Q: What does r2SCAN give for Pd6Ni2AgSn3 (space group C2/m) (remark: doubtful: it includes the strain energy of another functional's geometry)?
A: The energy relative to the composition-weighted average of Pd2NiSn and Pd2AgSn in their P4/mmm forms is 6.162 meV/atom.

Q: What does r²SCAN+rVV10 give for the (100) surface plane of orthorhombic Ga2BN2P (space group Imm2, No. 44) (thickness t = 9.6 Å)?
A: The surface energy is 1.43 J m-2.

Q: What does r²SCAN+D3(BJ) give for ZrNbSn2Se8 (space group Pm)?
A: The E_f is -0.79 eV atom⁻¹.

Q: What does r2SCAN give for the (10-11) surface plane of rhombohedral GeSb2Se2Te2 (space group R-3m, No. 166) (thickness t = 7.1 Å)?
A: The near-Fermi-level density of states (DOS, window half-width ≈ 0.2 eV) is 0.365 states/eV per atom.